formula	symmetry	case	method	¹⁷O NQCC [MHz]	atomic spin population (Voronoi partitioning) [electrons]
alpha-quartz SiO2	P3221	B on Si's site next to a vacancy of O, charge 0, spin 1/2, about C1 symmetry, nucleus: O with 2 Si at 1.61 to 1.63 Å, 1.63 Å from the atom with the most spin	r2SCAN on HSE06 geometries	-4.94	0.076